Calculated properties

HISS run on interstitial O near the a-HfO₂/a-InGaZn₄O₇ interface, site in a-InGaZn₄O₇ at 0.5 Å from interface no. 1, bound to 2 O in the +2 state and to 2 Hf plus 1 Zn in the -2 state (remark: one site in one model; a metastable level in HSE06; the glass itself may hold the carrier; the defect moves or rebonds away from this site; its depth differs with its charge; the same calculation in HSE06 missed its lab check) finished: transition level above valence band of amorphous InGaZn4O7 (+1/0) = 0.80 eV